First-principles data

According to MACE-MPA-0 (machine-learned potential), tetragonal intermetallic MnRh2Al3 [P4/mmm, No. 123] (+2% biaxial strain in the (110) plane) (remark: without LO-TO splitting) has an ω_max(Γ) of 325 cm-1.

At the PBEsol level, HfTaNbC3 [P3m1] shows a wavenumber of the lowest-lying optical phonon at the Brillouin zone centre (negative if imaginary) of 112.2 cm-1, an ab-plane electron-phonon resistivity at 300 K of 19.00 uOhm cm, a c-axis resistivity due to electron-phonon scattering at 300 K of 19.49 uOhm cm, an e-ph coupling constant of 0.561 and an electron MFP at 300 K of 6.000 nm.